Relaxed structures from a DFT study of Zn on Al's site at the Al core of the 30° Shockley partial in AlAs (F-43m)

They can include metastable forms and reference structures, such as a clean host or a free molecule. Learned potentials proposed many of the starting structures, and made any amorphous part.

The defect in the dipole's cell (Al287As288Zn, charge -1), relaxed in r2SCAN:
576
Lattice="21.4726 -19.6914 0.9582 20.3661 19.6914 -0.876 0 0 16.0645" pbc="T T T"
As 12.514 9.411 -0.378
Al 14.849 10.222 -0.257
Al 28.779 10.279 -0.306
As 17.214 6.136 -0.207
As 24.193 6.142 -0.168
Al 19.536 6.952 -0.171
Al 26.501 6.973 -0.224
As 19.518 9.412 -0.188
As 26.475 9.427 -0.229
Al 21.839 10.235 -0.18
As 14.875 12.69 -0.235
Al 17.209 13.506 -0.158
Al 24.171 13.523 -0.173
As 21.95 2.86 -0.088
Al 17.268 3.675 -0.137
Al 24.255 3.685 -0.11
As 21.851 12.694 -0.147
As 17.27 15.968 -0.072
As 24.216 15.98 -0.097
Al 15.085 0.402 0.036
Al 22.081 0.404 0.037
Al 19.609 16.802 -0.044
As 12.783 -0.419 0.1
Al 26.916 -2.868 0.236
Al 12.936 -2.865 0.264
As 29.344 -6.96 0.385
As 31.697 -3.602 0.382
Al 10.694 -6.101 0.47
Al 31.67 -6.094 0.477
As 10.634 -3.644 0.476
As 8.401 -6.971 0.602
Al 6.175 -2.877 0.722
Al 34.068 -2.861 0.784
As 6.358 -0.419 0.859
Al 4.064 0.414 0.943
As 34.321 -0.429 1.104
As 41.25 -0.426 1.073
Al 38.963 0.413 1.123
As 4.254 2.876 1.2
Al 6.614 3.673 1.271
Al 34.57 3.787 1.439
As 6.659 6.143 1.368
As 34.603 6.225 1.495
Al 9.007 6.92 1.546
Zn 32.268 0.665 1.557
As 32.28 3.037 1.647
Al 11.346 10.251 1.608
As 11.403 2.791 1.663
As 13.698 6.118 1.708
Al 29.959 7.024 1.663
As 29.942 9.466 1.681
Al 13.728 3.645 1.783
Al 27.708 3.706 1.825
As 20.709 6.136 1.844
As 27.665 6.161 1.779
Al 16.026 6.941 1.788
Al 23.023 6.957 1.836
As 16.02 9.407 1.763
As 22.998 9.413 1.825
Al 18.349 10.225 1.817
Al 25.312 10.239 1.788
As 18.369 12.688 1.849
As 25.311 12.691 1.824
As 18.458 2.861 1.889
As 25.419 2.861 1.905
Al 20.77 3.678 1.905
Al 20.696 13.513 1.869
Al 23.081 16.813 1.932
As 16.299 -0.417 2.043
As 23.274 -0.42 2.049
Al 18.596 0.405 2.026
Al 25.576 0.406 2.027
As 20.752 15.973 1.951
As 30.204 -0.405 2.06
Al 11.592 0.349 2.131
As 18.76 -16.816 2.193
Al 21.082 -15.987 2.162
As 21.148 -13.526 2.242
Al 21.145 -6.145 2.247
As 21.088 -3.689 2.177
Al 16.416 -2.87 2.187
Al 23.402 -2.876 2.186
Al 16.546 -12.671 2.294
Al 23.475 -12.708 2.254
As 16.541 -10.222 2.322
As 23.496 -10.245 2.281
Al 18.855 -9.412 2.279
Al 25.825 -9.438 2.326
As 18.83 -6.958 2.26
As 25.818 -6.973 2.298
Al 14.174 -6.145 2.328
As 14.118 -3.696 2.264
As 28.113 -3.692 2.28
Al 30.435 -2.837 2.326
Al 11.889 -9.408 2.436
As 11.865 -6.96 2.447
Al 28.145 -6.156 2.369
As 30.497 -10.286 2.466
As 32.837 -6.955 2.516
Al 7.256 -6.166 2.634
Al 9.562 -2.844 2.596
Al 35.18 -6.173 2.722
As 7.271 -3.727 2.713
As 35.23 -3.705 2.803
Al 37.585 -2.891 2.898
As 2.873 -0.413 2.942
Al 7.491 0.402 2.927
Al 0.577 0.415 3.006
As 37.767 -0.427 3.105
Al 35.488 0.441 3.109
As 9.648 -0.525 3.243
As 7.769 2.854 3.294
As 35.673 2.889 3.415
Al 33.437 7.015 3.517
Al 10.154 3.57 3.601
Al 31.103 3.808 3.635
As 10.173 6.067 3.587
As 12.512 9.406 3.64
As 31.114 6.24 3.666
Al 12.501 6.922 3.691
Al 28.779 10.257 3.705
As 14.953 2.843 3.822
As 28.855 2.892 3.846
As 17.213 6.133 3.809
As 24.19 6.139 3.844
Al 19.535 6.949 3.845
Al 26.496 6.971 3.79
As 19.516 9.408 3.828
As 26.471 9.421 3.786
Al 14.844 10.223 3.759
Al 21.837 10.23 3.836
As 14.869 12.694 3.783
Al 24.165 13.517 3.845
As 21.947 2.858 3.923
Al 17.269 3.673 3.878
Al 24.248 3.684 3.902
As 21.846 12.688 3.87
Al 17.205 13.507 3.857
As 17.26 15.971 3.943
As 24.203 15.974 3.925
As 19.791 -0.418 4.038
Al 22.088 0.402 4.034
Al 28.994 0.442 3.991
Al 19.599 16.804 3.969
As 12.897 -0.443 4.134
As 26.718 -0.424 4.073
Al 15.169 0.389 4.067
As 22.226 -16.813 4.162
Al 17.622 -15.981 4.214
Al 24.565 -15.994 4.173
As 17.604 -3.694 4.193
As 24.585 -3.697 4.217
Al 19.908 -2.873 4.17
As 17.675 -13.521 4.289
As 24.631 -13.529 4.261
Al 19.995 -12.701 4.256
Al 26.969 -12.724 4.329
As 26.995 -10.253 4.348
As 20.008 -10.241 4.284
Al 15.375 -9.418 4.338
Al 22.329 -9.427 4.285
As 15.351 -6.97 4.321
As 22.313 -6.967 4.264
Al 24.637 -6.159 4.292
Al 17.659 -6.147 4.265
Al 12.979 -2.892 4.296
Al 26.906 -2.88 4.253
As 13.063 -10.237 4.417
As 29.338 -6.963 4.404
As 31.681 -3.621 4.402
Al 29.331 -9.444 4.453
Al 10.732 -6.205 4.508
Al 31.668 -6.115 4.497
As 10.71 -3.777 4.543
As 8.409 -6.995 4.619
Al 6.155 -2.874 4.745
Al 34.042 -2.889 4.803
As 6.274 -0.412 4.912
Al 4.002 0.42 4.99
As 34.297 -0.417 5.122
As 41.215 -0.42 5.072
Al 38.919 0.418 5.132
As 4.239 2.879 5.227
Al 6.6 3.677 5.295
As 6.654 6.144 5.393
Al 34.592 3.768 5.457
As 34.588 6.207 5.512
Al 32.231 0.67 5.614
Al 9.003 6.917 5.562
Al 11.345 10.247 5.625
As 11.387 2.757 5.673
As 32.259 3.049 5.662
As 13.691 6.099 5.722
Al 29.946 7.021 5.687
As 29.941 9.457 5.697
Al 13.725 3.621 5.795
Al 27.687 3.71 5.848
As 27.654 6.16 5.795
Al 16.021 6.931 5.802
As 16.016 9.399 5.776
As 22.995 9.407 5.841
Al 18.345 10.219 5.832
Al 25.308 10.226 5.805
As 25.301 12.675 5.84
As 18.47 2.86 5.902
As 25.403 2.861 5.919
Al 20.779 3.678 5.922
As 20.712 6.135 5.859
Al 23.025 6.952 5.853
As 18.364 12.682 5.861
Al 20.69 13.507 5.884
Al 23.06 16.808 5.948
Al 18.652 0.407 6.044
Al 25.526 0.406 6.049
As 20.737 15.967 5.963
As 16.378 -0.428 6.061
As 23.238 -0.427 6.065
As 30.159 -0.418 6.062
Al 11.602 0.311 6.105
As 18.745 -16.814 6.212
Al 21.072 -15.987 6.179
As 21.081 -3.694 6.193
Al 16.453 -2.883 6.204
Al 23.393 -2.881 6.204
As 21.141 -13.525 6.258
Al 16.537 -12.682 6.311
Al 23.47 -12.708 6.27
As 16.533 -10.232 6.339
As 23.492 -10.245 6.298
Al 18.848 -9.419 6.295
Al 25.823 -9.438 6.348
As 18.824 -6.964 6.276
As 25.816 -6.971 6.318
Al 14.199 -6.175 6.345
Al 21.139 -6.151 6.264
As 14.167 -3.728 6.279
As 28.109 -3.685 6.303
Al 28.145 -6.156 6.39
Al 30.445 -2.874 6.365
As 30.495 -10.289 6.484
Al 11.908 -9.476 6.453
As 11.912 -7.051 6.463
As 32.835 -6.959 6.537
Al 7.247 -6.201 6.645
Al 9.564 -3.023 6.605
Al 35.174 -6.161 6.739
As 7.24 -3.762 6.728
As 35.213 -3.685 6.83
Al 37.573 -2.886 6.913
As 2.814 -0.418 6.965
Al 0.536 0.42 7.013
Al 7.349 0.404 6.99
As 37.718 -0.419 7.118
As 9.537 -0.626 7.221
Al 35.431 0.45 7.233
As 7.774 2.837 7.313
As 35.652 2.9 7.459
Al 10.171 3.565 7.62
As 10.173 6.06 7.601
Al 33.436 6.994 7.554
Al 31.082 3.796 7.711
As 31.107 6.229 7.676
Al 12.503 6.92 7.704
As 12.511 9.403 7.655
Al 28.775 10.247 7.722
As 14.966 2.845 7.832
As 17.217 6.134 7.823
Al 26.495 6.962 7.816
As 19.515 9.408 7.843
As 26.469 9.412 7.805
Al 14.844 10.221 7.77
As 14.869 12.691 7.79
As 21.951 2.857 7.945
As 28.832 2.889 7.857
Al 17.281 3.675 7.889
Al 24.253 3.682 7.93
As 24.189 6.136 7.864
Al 19.539 6.949 7.86
Al 21.836 10.227 7.853
As 21.84 12.685 7.885
Al 17.204 13.504 7.869
Al 24.158 13.509 7.86
As 17.258 15.967 7.95
As 24.184 15.965 7.937
Al 15.216 0.395 8.043
Al 28.952 0.445 8.028
Al 19.592 16.802 7.981
As 12.964 -0.465 8.063
As 19.8 -0.419 8.077
As 26.683 -0.425 8.069
Al 22.092 0.402 8.07
As 22.215 -16.811 8.179
Al 17.608 -15.98 8.237
Al 24.554 -15.986 8.196
As 17.615 -3.698 8.222
As 24.575 -3.699 8.234
Al 19.915 -2.875 8.195
As 17.666 -13.52 8.31
As 24.625 -13.524 8.28
Al 19.987 -12.701 8.274
As 20.002 -10.242 8.302
Al 22.324 -9.428 8.302
As 22.307 -6.968 8.281
Al 17.664 -6.152 8.289
Al 24.631 -6.16 8.311
Al 13.014 -2.919 8.289
Al 26.894 -2.877 8.278
Al 26.968 -12.73 8.356
As 26.994 -10.258 8.369
Al 15.375 -9.429 8.362
As 15.359 -6.98 8.351
As 29.338 -6.964 8.422
As 31.689 -3.619 8.433
As 13.067 -10.26 8.453
Al 29.33 -9.446 8.47
Al 10.755 -6.303 8.493
Al 31.667 -6.111 8.517
As 10.78 -3.9 8.499
As 8.408 -7.008 8.631
Al 6.128 -2.883 8.76
Al 34.045 -2.825 8.844
As 6.179 -0.422 8.964
Al 3.931 0.429 9.008
As 41.206 -0.423 9.08
Al 38.923 0.417 9.13
As 34.18 -0.366 9.198
As 4.235 2.88 9.243
Al 6.613 3.645 9.329
As 6.658 6.12 9.415
Al 34.54 3.763 9.507
As 34.586 6.205 9.55
Al 9.004 6.911 9.581
Al 11.345 10.248 9.641
As 11.442 2.798 9.686
As 32.231 3.027 9.678
As 13.707 6.126 9.735
Al 29.948 7.022 9.705
As 29.942 9.458 9.713
As 9.602 -0.632 9.806
Al 13.76 3.659 9.807
As 27.66 6.15 9.817
Al 16.035 6.945 9.816
As 16.021 9.409 9.79
Al 18.349 10.225 9.848
Al 25.312 10.232 9.822
As 18.468 2.862 9.92
As 25.416 2.86 9.946
Al 20.778 3.679 9.941
Al 27.711 3.695 9.895
As 20.712 6.136 9.877
Al 23.026 6.955 9.873
As 22.997 9.41 9.858
As 18.363 12.687 9.878
As 25.309 12.684 9.852
Al 20.688 13.509 9.9
As 30.072 -0.435 10.009
Al 11.805 0.368 10.037
As 20.729 15.968 9.978
Al 23.051 16.806 9.963
As 16.348 -0.421 10.086
As 23.252 -0.424 10.097
Al 18.633 0.408 10.07
Al 25.546 0.405 10.082
As 18.741 -16.815 10.225
Al 21.064 -15.983 10.195
As 21.082 -3.693 10.219
Al 16.451 -2.876 10.224
Al 23.395 -2.879 10.227
As 21.137 -13.523 10.274
Al 16.531 -12.683 10.337
Al 23.465 -12.706 10.288
As 23.488 -10.245 10.314
Al 18.847 -9.418 10.317
As 18.825 -6.963 10.302
As 25.81 -6.977 10.334
Al 21.14 -6.15 10.285
As 14.164 -3.718 10.304
As 28.092 -3.699 10.319
Al 32.203 0.675 10.346
As 16.533 -10.231 10.365
Al 25.82 -9.441 10.364
Al 14.195 -6.169 10.364
Al 28.137 -6.161 10.407
Al 30.411 -2.846 10.365
As 30.496 -10.293 10.499
Al 11.908 -9.47 10.485
As 11.909 -7.043 10.499
Al 9.597 -3.02 10.453
As 32.839 -6.959 10.552
Al 7.255 -6.183 10.657
Al 35.181 -6.167 10.749
As 7.266 -3.74 10.726
As 35.237 -3.7 10.828
Al 37.592 -2.889 10.928
Al 7.551 0.333 10.929
As 2.776 -0.422 10.982
Al 0.51 0.423 11.032
As 37.8 -0.431 11.127
Al 35.508 0.382 11.202
As 7.832 2.786 11.324
As 35.661 2.858 11.462
Al 10.201 3.568 11.642
As 10.184 6.063 11.614
Al 33.432 7.022 11.58
Al 31.142 3.838 11.729
As 31.105 6.268 11.705
Al 12.509 6.927 11.721
As 12.514 9.409 11.671
Al 28.779 10.262 11.737
As 17.218 6.138 11.84
Al 26.5 6.968 11.831
As 26.473 9.42 11.82
Al 14.848 10.224 11.787
As 14.872 12.692 11.807
As 14.962 2.857 11.852
As 28.892 2.865 11.883
Al 17.279 3.678 11.908
Al 24.254 3.682 11.947
As 24.193 6.138 11.881
Al 19.539 6.952 11.877
As 19.518 9.412 11.859
Al 21.838 10.232 11.869
As 21.845 12.69 11.899
Al 17.206 13.507 11.889
Al 24.164 13.518 11.872
As 24.2 15.972 11.942
As 21.95 2.859 11.963
As 17.264 15.968 11.975
Al 19.599 16.804 12.004
As 12.881 -0.435 12.114
As 19.785 -0.415 12.102
As 26.703 -0.422 12.111
Al 15.156 0.402 12.063
Al 22.086 0.403 12.093
Al 29 0.39 12.061
As 22.211 -16.808 12.191
Al 24.552 -15.985 12.211
As 17.603 -3.688 12.248
Al 19.908 -2.87 12.216
Al 17.599 -15.988 12.251
As 17.67 -13.526 12.326
As 24.626 -13.522 12.294
Al 19.988 -12.703 12.292
As 20.005 -10.243 12.321
Al 22.326 -9.428 12.32
As 22.31 -6.968 12.3
Al 24.633 -6.158 12.328
Al 17.658 -6.142 12.31
As 24.579 -3.699 12.255
Al 12.981 -2.89 12.293
Al 26.897 -2.873 12.297
Al 26.97 -12.731 12.369
As 26.998 -10.257 12.382
Al 15.374 -9.411 12.384
As 15.35 -6.961 12.377
As 29.345 -6.958 12.435
As 31.704 -3.596 12.427
As 13.064 -10.23 12.491
Al 29.333 -9.442 12.484
Al 10.734 -6.201 12.494
Al 31.673 -6.092 12.526
As 10.717 -3.772 12.483
As 8.411 -6.99 12.644
Al 6.149 -2.867 12.768
Al 34.086 -2.86 12.843
As 6.233 -0.408 12.894
Al 32.288 0.675 12.947
Al 3.968 0.422 12.977
As 41.229 -0.424 13.122
As 34.429 -0.446 13.243
Al 38.944 0.415 13.166
As 4.248 2.876 13.246
Al 6.632 3.63 13.325
As 6.665 6.112 13.416
Al 34.573 3.766 13.498
As 34.6 6.21 13.557
Al 9.007 6.912 13.592
As 11.436 2.806 13.713
As 32.286 3.008 13.704
Al 29.95 7.043 13.727
As 29.939 9.481 13.737
Al 11.345 10.252 13.655
As 9.458 -0.552 13.771
Al 13.748 3.662 13.829
As 13.707 6.13 13.753
As 27.665 6.155 13.831
Al 16.034 6.948 13.834
As 16.024 9.412 13.808
Al 25.312 10.238 13.837
As 18.46 2.863 13.939
Al 27.723 3.695 13.878
As 20.711 6.136 13.894
Al 23.025 6.956 13.887
As 22.998 9.412 13.874
Al 18.351 10.228 13.865
As 18.37 12.69 13.896
As 25.308 12.689 13.866
Al 20.696 13.514 13.917
As 25.424 2.863 13.958
Al 20.773 3.678 13.958
As 20.75 15.974 13.996
Al 23.08 16.812 13.977
As 16.294 -0.41 14.112
As 23.257 -0.421 14.116
As 30.299 -0.355 14.062
Al 11.637 0.354 14.087
Al 18.596 0.408 14.089
Al 25.555 0.407 14.104
As 18.747 -16.814 14.239
Al 21.069 -15.984 14.211
As 21.083 -3.69 14.235
Al 16.42 -2.864 14.243
Al 23.396 -2.876 14.243
As 21.144 -13.523 14.29
Al 16.54 -12.676 14.349
Al 23.471 -12.704 14.305
As 23.497 -10.241 14.33
Al 18.851 -9.414 14.332
As 18.827 -6.959 14.317
As 25.825 -6.965 14.347
Al 21.141 -6.146 14.301
As 14.122 -3.686 14.325
As 28.13 -3.672 14.328
As 16.538 -10.225 14.379
Al 25.827 -9.431 14.376
Al 14.174 -6.137 14.383
Al 28.154 -6.141 14.418
Al 30.457 -2.799 14.368
As 30.497 -10.292 14.513
Al 11.889 -9.402 14.503
As 11.867 -6.955 14.523
Al 9.545 -2.852 14.47
As 32.837 -6.954 14.565
Al 7.253 -6.172 14.67
As 7.264 -3.736 14.737
Al 35.183 -6.178 14.77
As 35.24 -3.719 14.855
Al 7.546 0.372 14.902
Al 37.59 -2.888 14.95
As 2.857 -0.416 15.001
Al 0.568 0.417 15.058
As 37.814 -0.43 15.167
Al 35.542 0.433 15.249
As 7.809 2.82 15.35
As 35.681 2.893 15.48
As 10.18 6.074 15.633
Al 33.434 7.026 15.576
Al 10.182 3.582 15.652
Al 31.135 3.792 15.722
As 31.119 6.234 15.704
Al 12.508 6.929 15.738
As 14.948 2.857 15.873
As 28.876 2.886 15.894
As 19.78 -0.415 16.105
As 26.771 -0.412 16.107
Al 29.077 0.436 16.054
As 22.225 -16.811 16.205
Al 24.566 -15.992 16.218
Al 19.901 -2.87 16.227
Al 17.621 -15.978 16.269
As 17.682 -13.518 16.34
As 24.632 -13.527 16.308
Al 19.997 -12.698 16.307
As 20.012 -10.239 16.334
Al 22.333 -9.423 16.334
As 22.318 -6.963 16.313
Al 24.641 -6.152 16.34
Al 17.654 -6.14 16.32
As 17.595 -3.687 16.254
As 24.594 -3.691 16.265
Al 26.974 -12.729 16.371
As 26.999 -10.256 16.392
Al 15.372 -9.407 16.392
As 15.344 -6.957 16.381
As 13.059 -10.22 16.485
Al 29.334 -9.442 16.497
